Calculated properties

formula & space group & system & theory & remark & result \\
\hline
AlOF (amorphous) & - & reaction AlH3* → Al vacancy + AlH3(g) at a top Al atom (originally bonded to 4 F and 2 O), reconstructed surface, 1.39 nm² cell & ωB97M-V//r2SCAN+rVV10 & not checked against measurements; a state may be metastable; one site of one small amorphous model & desorption energy (E$_{des}$) of the etch product 2.99 eV \\
BiAg$_{2}$O$_{3}$ & Pnna, No. 52 & structure optimized with r2SCAN, axes chosen so that c > b > a & r2SCAN + Boltzmann transport with a constant mean free path & not checked against measurements; its Fermi surface is small, so slight doping could change this greatly & three-axis average of the transverse orbital MR at a field-mean free path product of 100 T nm 6.3 %; three-axis average of the transverse orbital MR at a field-mean free path product of 1000 T nm 160 %; orbital contribution to the longitudinal magnetoresistance at Bλ = 100 T nm, averaged over x, y and z 3.9 %; orbital contribution to the longitudinal magnetoresistance at Bλ = 1000 T nm, averaged over x, y and z 43 % \\
tungsten monocarbide & P$\bar{6}$m2, No. 187 & isolated 0.73 nm thick (11$\bar{2}$0) slab, 5-atomic-layer film with current flowing along [0001] at 300 K & r2SCAN & not checked against measurements; magnetic here, unlike the bulk, perhaps spuriously; functionals differ widely on its moments & Sharvin conductance per unit width 5.07 G₀/nm; ballistic Landauer conductance per cross-sectional area G/A 0.538 ×10¹⁵ S/m²; conductance per unit cross section relative to bulk in the ballistic limit 2.43; conductivity normalised by its bulk value at the same constant τ 2.20; ratio of majority-spin to total ballistic conductance 70 % \\
removal of NH$_{3}$ from gaseous Ru(CO)$_{2}$(NH$_{3}$) to leave Ru(CO)$_{2}$ & - & - & B2GP-PLYP-D3(BJ)//ωB97X-D3(BJ) & not checked against measurements & energy required to break the bond at T = 0 K 1.55 eV \\
O vacancy in the vicinity of the a-SiO$_{2}$/a-Al$_{2}$O$_{3}$ interface & - & 2.6 Å into the amorphous Al2O3 from interface 1, total charge +1, reaction: H in the O vacancy → the vacancy + H on a nearby anion & HISS & one path at one site in one model; not checked against measurements & E$_{a}$,fwd 3.87 eV \\
SiBrI* → SiI* + Br* on C49 TiSi$_{2}$(021) (Si-terminated, a < c < b setting) & - & - & harmonic transition-state theory on RPBE//rev-vdW-DF2 & the surface itself rearranges & log10 k$_{f}$(200 °C) in s⁻¹ 10.3; log10 k$_{f}$(300 °C) in s⁻¹ 10.6; log10 k$_{f}$(400 °C) in s⁻¹ 10.9; log10 of the reverse rate coefficient in s⁻¹ per surface site at 300 °C, for unit coverages of the reacting species 2.8 \\
HfO$_{2}$(001) (monoclinic, aminated, 3.8 bridging NH$_{2}$ + 3.8 bridging OH per nm²) & - & C atom (bonded to 2 H, C and S) of intact adsorbed EtSH, coverage 0.95 × 10¹⁴ cm⁻² & HSE06 ΔSCF on r2SCAN+rVV10 geometries & its lab check passed, but had no case like this; the surface is metastable, as it has a lower form & C 1s core-electron binding energy (CEBE) from the adsorbate-free substrate's vacuum level on a scale anchored to one measured line 290.74 eV \\
gas-phase FeBr⁺ production via e⁻ + FeBr(CO) → FeBr⁺ + CO + 2e⁻ & - & - & r2SCAN-D4//ωB97X-D3(BJ) & not checked against measurements & 0 K thermochemical limit for the reaction 9.99 eV \\
clean α-Al$_{2}$O$_{3}$(0001) & - & surface O atom (bonded to 3 Al, and to Ta of the adsorbate; level with the adsorbate-free surface's top heavy atom; one of 3 alike) beside intact adsorbed TaCl5, coverage 0.73 × 10¹⁴ cm⁻² & r2SCAN ΔSCF on r2SCAN+rVV10 geometries & its lab check passed, but had no case like this & O 1s core-electron binding energy (CEBE) from the adsorbate-free substrate's vacuum level on a scale anchored to one measured line 536.35 eV; oxygen 1s core-electron binding energy shift (ΔCEBE) from the same level in the substrate 1.01 eV; initial-state component of the O 1s binding energy shift with respect to the substrate line 1.30 eV; relaxation contribution to the O 1s chemical shift with respect to the substrate peak -0.29 eV \\
gas-phase reaction between OsO$_{4}$ and H$_{2}$ yielding the addition product OsO$_{2}$(OH)$_{2}$ & - & - & transition-state theory with Eckart tunneling on PW6B95-D3(BJ)//ωB97X-D3(BJ) & not checked against measurements; may be far slower at low pressure & log₁₀[k$_{∞}$(100 °C)/(cm³ molec⁻¹ s⁻¹)] -25.7; log₁₀[k$_{∞}$(200 °C)/(cm³ molec⁻¹ s⁻¹)] -22.8; log₁₀[k$_{∞}$(300 °C)/(cm³ molec⁻¹ s⁻¹)] -20.9; log₁₀[k$_{∞}$(400 °C)/(cm³ molec⁻¹ s⁻¹)] -19.5 \\
vertical heterostructure of MoSe$_{2}$, WSe$_{2}$ and MoSe$_{2}$ monolayers stacked AbA BaB AbA from the bottom up & - & stacking order: bottom → top, anions: uppercase, in-plane lattices: strained to match & HSE06 on r2SCAN+rVV10 geometries & not checked against measurements & fraction of the CBM probability density in layer 2 from the bottom 0.00 %; fraction of the CBM probability density in layer 3 from the bottom 50 % \\
O vacancy in the vicinity of the a-InGaZnO$_{4}$/a-SiO$_{2}$ interface & - & at a depth of 2.2 Å in amorphous InGaZnO$_{4}$ from interface 2, with 1 Ga and 2 Zn nearest neighbors & HSE06 & one site in one model; this method missed its lab check & isotropic HFCC (67Zn) of the atom with the largest spin population, charge state +1 473.7 MHz \\
elemental silicon & - & zinc-oxygen pair (Zn$_{Si}$–O$_{i}$), charge -1, spin 1/2, about Cs symmetry, nucleus: O with 2 Si at 1.63 Å, part of the defect, 1.63 Å from the atom with the most spin & PBEsol on HSE06 geometries & - & ¹⁷O A$_{iso}$ -25.6 MHz; b(¹⁷O) in A∥ = a + 2b -3.81 MHz; e²qQ/h for ¹⁷O -4.87 MHz; Voronoi spin population of the atom 0.032 electrons \\
gaseous HfCp(NMe2) & - & name: (cyclopentadienyl)(dimethylamido)hafnium & ωB97M-V//ωB97X-D3(BJ) & spin-contaminated & ground-state 2S + 1 value 1 \\
cobalt disilicide & Fm$\bar{3}$m, No. 225 & Mo substituting for Co in an off-center position & PBEsol + defect scattering theory & not checked against measurements & residual resistivity per atomic percent in the dilute limit 22.0 μΩ cm per at.% \\
surface reaction CHCHCHCHCCHC(ads) + O(ads) → CCHCHCHCCHC(ads) + OH(ads) on Ru(10$\bar{1}$1) & - & - & optB88-vdW//rev-vdW-DF2 & not checked against measurements & energy of reaction with all species adsorbed separately -0.02 eV \\